Compound; Space group; System; Method; Remark; Result
HfNbRh6; P-6m2; Au substituting for Rh (site 2 of 2), 1 in 18; DFT (LDA); -; density of electronic states g(E) within roughly 0.4 eV on either side of the Fermi level 0.829 states/eV per atom
Zr3TaS8; R-3m, rhombohedral; -; optB88-vdW; -; density of electronic states g(E) within roughly 0.4 eV on either side of the Fermi level 0.316 states/eV per atom
InSn2Sb3; I4/mmm, tetragonal; S_Sb (next to 1 In and 5 Sn), 1 in 15; DFT-PBEsol; doubtful; density of electronic states g(E) within roughly 0.4 eV on either side of the Fermi level 0.464 states/eV per atom
Zr4N3; P-1, triclinic; P_N (site 1 of 2), 1 in 12; DFT (r2SCAN); -; density of electronic states g(E) within roughly 0.4 eV on either side of the Fermi level 0.375 states/eV per atom
La3Ag3Ga6AlIn2; F222, orthorhombic; -; DFT (r2SCAN); -; "density of electronic states g(E) within roughly 0.4 eV on either side of the Fermi level 0.263 states/eV per atom; ΔH_mix relative to LaAgGa2Al (I-4m2) and LaAgGa2In (I-4m2) 0.325 meV atom⁻¹"
Lu3Pd4; R-3; Cu substituting for Pd (site 2 of 3), 1 in 16; hybrid DFT (HSE06); -; density of electronic states g(E) within roughly 0.4 eV on either side of the Fermi level 0.395 states/eV per atom
Zr4C2SbS; P-6m2, hexagonal; -; MS-B86bl; -; density of electronic states g(E) within roughly 0.4 eV on either side of the Fermi level 0.373 states/eV per atom
L12 AuCu3; Pm-3m; -; DFT (LDA); -; density of electronic states g(E) within roughly 0.4 eV on either side of the Fermi level 0.286 states/eV per atom
Ti2Rh5Si; Pbam; -; OFR2; -; density of electronic states g(E) within roughly 0.4 eV on either side of the Fermi level 0.413 states/eV per atom
NbWMo2; F-43m, cubic; Zr_W, 1 in 8; r2SCAN+SOC; -; density of electronic states g(E) within roughly 0.4 eV on either side of the Fermi level 0.521 states/eV per atom
MnRh2TeO8; P2/m, monoclinic; V_O^{×} (next to 1 Mn, 1 Rh and 1 Te), 24-atom cell; hybrid DFT (HSE06); -; "density of electronic states g(E) within roughly 0.4 eV on either side of the Fermi level 0.095 states/eV per atom; spin polarisation in the vicinity of the Fermi level 65.73 %; total spin magnetic moment of the cell 6 μ_B; largest local spin magnetic moment μ_spin 3.412 μ_B"
RuIr3; I4/mmm, tetragonal; Pt_Ir (site 2 of 2), 1 in 24; HSE03; -; density of electronic states g(E) within roughly 0.4 eV on either side of the Fermi level 0.724 states/eV per atom
MgPtSn; P-62m, hexagonal; Ni_Pt (next to 3 Mg and 6 Sn), 1 in 9; DFT-PBEsol; -; density of electronic states g(E) within roughly 0.4 eV on either side of the Fermi level 0.344 states/eV per atom
Ti2Mn4Al3; P-3m1, trigonal; Ti_Al^{×} (next to 8 Mn and 6 Ti), 36-atom cell; DFT-PBEsol; -; "density of electronic states g(E) within roughly 0.4 eV on either side of the Fermi level 0.777 states/eV per atom; spin polarisation in the vicinity of the Fermi level -43.36 %; total spin magnetic moment of the cell 11 μ_B; largest local spin magnetic moment μ_spin 1.352 μ_B"
Ba2Pt3Zn6; P31m; neutral H interstitial, 33-atom cell; DFT (r2SCAN); -; density of electronic states g(E) within roughly 0.4 eV on either side of the Fermi level 0.352 states/eV per atom
ThCr2Si2-type SrCo2Si2; I4/mmm; neutral Si-on-Co antisite, 25-atom cell; DFT (r2SCAN); -; density of electronic states g(E) within roughly 0.4 eV on either side of the Fermi level 0.517 states/eV per atom
TaIr; Pmma; Pt substituting for Ir (site 2 of 2), 1 in 12; DFT (r2SCAN); -; density of electronic states g(E) within roughly 0.4 eV on either side of the Fermi level 0.703 states/eV per atom
Mg3PtPd2Zn3; P-62m, hexagonal; V_Mg^{×}, 27-atom cell; DFT-PBEsol; -; density of electronic states g(E) within roughly 0.4 eV on either side of the Fermi level 0.342 states/eV per atom
Y5Zn2Bi; I4/mcm, tetragonal; Zn_Y^{×} (14-fold site), 32-atom cell; DFT-PBEsol; -; density of electronic states g(E) within roughly 0.4 eV on either side of the Fermi level 0.849 states/eV per atom
Ti3Se4; P63/m, hexagonal; Rh_Ti, 1 in 12; DFT (r2SCAN); -; density of electronic states g(E) within roughly 0.4 eV on either side of the Fermi level 0.671 states/eV per atom
Ni2SnAs; Pmmn; Ge substituting for Sn, 1 in 8; rVV10; -; density of electronic states g(E) within roughly 0.4 eV on either side of the Fermi level 0.524 states/eV per atom
Ce3SnS8; Pm-3m; -; MS1; -; density of electronic states g(E) within roughly 0.4 eV on either side of the Fermi level 0.612 states/eV per atom
Mg2Rh; I4/mcm, tetragonal; -; AM05; -; density of electronic states g(E) within roughly 0.4 eV on either side of the Fermi level 0.435 states/eV per atom
VCrMnSi; F-43m, cubic; -; DFT (LDA); -; "density of electronic states g(E) within roughly 0.4 eV on either side of the Fermi level 1.079 states/eV per atom; spin polarisation in the vicinity of the Fermi level -5.86 %; largest local spin magnetic moment μ_spin 0.295 μ_B"
Nb2Mn3Pd; P63/mmc, hexagonal; Pt_Pd, 1 in 6; HISS; -; density of electronic states g(E) within roughly 0.4 eV on either side of the Fermi level 0.677 states/eV per atom
SrRuNiO6; P312, trigonal; Mn_Ru, 25% Mn; DFT (r2SCAN); -; "density of electronic states g(E) within roughly 0.4 eV on either side of the Fermi level 0.313 states/eV per atom; spin polarisation in the vicinity of the Fermi level 88.26 %; total spin magnetic moment of the cell 7 μ_B; largest local spin magnetic moment μ_spin 2.157 μ_B"
FeRu2B3; R32; -; rVV10; -; "density of electronic states g(E) within roughly 0.4 eV on either side of the Fermi level 0.415 states/eV per atom; ΔH_mix relative to RuB (P-6m2) and FeB (P-6m2) 38.73 meV atom⁻¹"
cubic BaFeO3; -; In_Fe, 1 in 8; DFT-PBEsol; -; "density of electronic states g(E) within roughly 0.4 eV on either side of the Fermi level 0.196 states/eV per atom; spin polarisation in the vicinity of the Fermi level -12.73 %; total spin magnetic moment of the cell 25.32 μ_B; largest local spin magnetic moment μ_spin 2.858 μ_B"
Y3Ir2Pd; C2/m, monoclinic; Ni_Pd, 1 in 4; hybrid DFT (HSE06); -; density of electronic states g(E) within roughly 0.4 eV on either side of the Fermi level 0.353 states/eV per atom
V3Co; Pm-3n; Ca substituting for V, 1 in 24; DFT-PBEsol; -; density of electronic states g(E) within roughly 0.4 eV on either side of the Fermi level 0.992 states/eV per atom
Ni2Cu5Al; Pbam, orthorhombic; V_Cu^{×} (site 3 of 3), 32-atom cell; HSEsol; -; density of electronic states g(E) within roughly 0.4 eV on either side of the Fermi level 0.234 states/eV per atom
MoCo5PtAl; Amm2; -; DFT-PBEsol; -; "density of electronic states g(E) within roughly 0.4 eV on either side of the Fermi level 1.218 states/eV per atom; spin polarisation in the vicinity of the Fermi level -24.96 %; largest local spin magnetic moment μ_spin 0.838 μ_B"